Computed values

With optB88-vdW//r²SCAN+rVV10, we obtain for Mo(CO)6 adsorbed on a full inhibitor layer of butyl(dimethylamino)dimethylsilane (bound by SiMe2(nBu)(NMe2) + H* → SiC6H15* + C2H7N; 2.1 per nm²), less one molecule per cell, on amorphous SiO2 with 4.1 OH per nm² (1.45 nm² cell) (remark: not checked against measurements; one patch of a glass that a learned potential made; the slab has a lower form) an adsorption energy for molecular (undissociated) adsorption, negative if favourable of -0.76 eV.

Calculations on breakdown of RuO3(OH) already adsorbed on ruthenium (10-11) into RuO3* and OH* with rev-vdW-DF2 (remark: this method puts whole depositions too far uphill; a bond is so stretched that an adsorbate may be little more than its pieces) yield an energy change of the surface reaction, each species adsorbed on its own of -0.15 eV.

Calculations on the H-MoSTe/MoSe2 van der Waals bilayer with AbA CbC stacking (Janus monolayer on top, ordered Te-Mo-S upward) (sites lettered from the bottom, anions in capitals, strained to a common lattice) with rev-vdW-DF2 (remark: not checked against measurements; sensitive to the choice of valence shells) yield an E − E(AbA BaB) of 38.84 meV per unit cell and an interlayer distance between facing atomic planes of 3.510 Å.

With DFT (r2SCAN), we obtain for a defect pair of a lanthanum atom occupying a hafnium lattice site and an oxygen-site vacancy in monoclinic hafnium(IV) oxide [P21/c, No. 14] (on the O site with 3 Hf neighbours at a mean 2.08 Å, net spin 1 μB at charge 0 and 0 μB at charge -1) (remark: such energies were too low in their lab check) a vertical photoionisation energy for electron release from charge state -1 of 1.60 eV.